Computed values

r2SCAN+U run on Ce4U2O11 (C2) finished: sizes of spin moments (with spin-orbit coupling, Ce) = 0.53 μB, sizes of spin moments (with spin-orbit coupling, U) = 1.49 μB, net spin moment (with spin-orbit coupling) = 5.75 μB per formula unit